DFT results

Task: estimate the GGA-PBEsol result for copper indium telluride (R3m, No. 160).
Answer: mass per unit volume 6.104 g/cc, avg. NN distance rNN 2.619 Å, cell parameter a 4.354 Å, c-axis lattice parameter 21.55 Å and mean Te-site bond distance (CN = 4) 2.701 Å
Experiment gives CuInTe2 (chalcopyrite, I-42d) a density of 6.1 g/cm³.

Q: What does r²SCAN give for ZrRuAg₂ (P4/mmm, No. 123)?
A: The mass per unit volume is 10.03 g/cc, the avg. NN distance rNN is 2.709 Å, the cell parameter a is 3.831 Å, the c-axis lattice parameter is 4.603 Å and the mean Ag-site bond distance (CN = 12) is 2.899 Å.

Q: What does r²SCAN give for iron monosilicide (P6₃/mmc, No. 194)?
A: The mass per unit volume is 4.392 g/cc, the avg. NN distance rNN is 2.268 Å, the cell parameter a is 4.019 Å, the c-axis lattice parameter is 4.537 Å and the shortest distance between iron and a neighbouring atom is 2.268 Å.
Experimentally, FeSi (P213) has a density of 6.1 g/cm³ (300 K).

Q: What does r²SCAN give for VNi₂Zn (P4/mmm, No. 123)?
A: The mass per unit volume is 8.379 g/cc, the avg. NN distance rNN is 2.525 Å, the cell parameter a is 2.562 Å, the c-axis lattice parameter is 7.054 Å and the mean Ni-site bond distance (CN = 14) is 2.681 Å.

Task: estimate the r²SCAN result for Hf₂ZrVN₄ (Pmm2, No. 25).
Answer: mass per unit volume 10.44 g/cc, avg. NN distance rNN 2.212 Å, cell parameter a 3.070 Å, unit-cell parameter b 5.412 Å, c-axis lattice parameter 5.313 Å and mean V-site bond distance (CN = 6) 2.199 Å

Q: What does r²SCAN give for PbMgSSe (C2/m, No. 12)?
A: The mass per unit volume is 6.065 g/cc, the avg. NN distance rNN is 2.759 Å, the cell parameter a is 13.73 Å, the unit-cell parameter b is 4.008 Å, the c-axis lattice parameter is 6.905 Å and the conventional unit-cell parameter β is 99.28 degrees.

Task: estimate the r²SCAN result for Ca₈Pd₃Au (P422, No. 89).
Answer: mass per unit volume 4.125 g/cc, avg. NN distance rNN 3.072 Å and mean Au-site bond distance (CN = 10) 3.151 Å

Q: What does r²SCAN give for Ga₂Al₂P₃As (Fmm2, No. 42)?
A: The mass per unit volume is 3.573 g/cc, the avg. NN distance rNN is 2.377 Å, the cell parameter a is 7.804 Å, the unit-cell parameter b is 7.805 Å, the c-axis lattice parameter is 11.02 Å and the average bond length from Ga to its 4 closest atoms is 2.390 Å.

Task: estimate the rVV10 result for DyHBr2 (P63/mmc).
Answer: mass per unit volume 6.007 g/cc, avg. NN distance rNN 2.588 Å, cell parameter a 3.854 Å, c-axis lattice parameter 13.90 Å and mean Dy-site bond distance (CN = 3) 2.225 Å

Q: What does r²SCAN give for ReRh₂ (Cmcm, No. 63)?
A: The mass per unit volume is 15.64 g/cc, the avg. NN distance rNN is 2.662 Å, the cell parameter a is 2.703 Å, the unit-cell parameter b is 14.19 Å, the c-axis lattice parameter is 4.341 Å and the mean Re-site bond distance (CN = 12) is 2.696 Å.

Task: estimate the r2SCAN+rVV10 result for GeAs2S2Te2 (R3m).
Answer: mass per unit volume 5.325 g/cc, avg. NN distance rNN 2.677 Å, cell parameter a 3.861 Å, c-axis lattice parameter 39.27 Å and mean As-site bond distance (CN = 6) 2.695 Å

Task: estimate the r²SCAN result for Bi4TeSO12 (C222).
Answer: mass per unit volume 7.814 g/cc, avg. NN distance rNN 1.949 Å, cell parameter a 5.687 Å, unit-cell parameter b 15.53 Å, c-axis lattice parameter 5.716 Å and average bond length from Te to its 4 closest atoms 1.825 Å